Computed values

| compound | symmetry | case | functional | result | experimental value |
|---|---|---|---|---|---|
| cubic mercury telluride (HgTe) | Pm-3n | - | r2SCAN+rVV10 | heat of formation -0.02 eV atom⁻¹ | HgTe (cubic, F-43m): formation enthalpy -32.2 kJ/mol, or -0.167 eV/atom (298 K) |
| half-Heusler HfPdSn | F-43m | - | r2SCAN | calculated smallest direct band-gap energy Eg,dir 1.56 eV | - |
| monoclinic BrCl3O | P2_1 | - | rev-vdW-DF2 | heat of formation 0.00 eV atom⁻¹ | - |
| tetragonal Cs2Ag2HfTe4 | P4_2/mcm | treated as non-magnetic | PBE | V/N 38.4 Å^3/atom | - |
| orthorhombic iodine (I) | Cmcm | - | HSE06 | calculated VBM–CBM gap 1.58 eV | I (Cmce): band gap 1.35 eV (electrical and photoconductivity measurements) |
| orthorhombic SnBrCl | Pnma | - | HSE06 | calculated smallest direct band-gap energy Eg,dir 3.40 eV | - |
| tetragonal ThSbN | I4_1/amd | - | r2SCAN | largest site-resolved magnetic moment 0.03 Bohr magnetons; magnetization 0.02 T; Fermi-level spin polarization magnitude 43 % | - |
| BaMnVF6 | R3 | - | PBE | net magnetic moment μ 0.22 Bohr magnetons per atom | - |